Si on Ga's site next to Zn on Ga's site in β-Ga2O3 in C2/m (charge +1, spin 1/2, on the Ga site with 4 O at a mean 1.84 Å and the Ga site with 4 O at a mean 1.84 Å, about C1 symmetry, nucleus: Ga with 6 O at 1.93 to 2.07 Å, 2.03 Å from the atom with the most spin) was studied in PBEsol on HSE06 geometries (remark: the isotropic part lacks core polarization), where its Fermi contact term for ⁶⁹Ga equals -42.9 MHz and its axial hyperfine coupling constant b of ⁶⁹Ga (with A∥ = a + 2b) equals -0.28 MHz.